{"formula": "Al1 Ga1 N2", "sg": "P3m1", "case": "+1.5% axial strain in the [1-100] direction", "xc": "PW91", "calculated smallest direct gap [eV]": 2.824}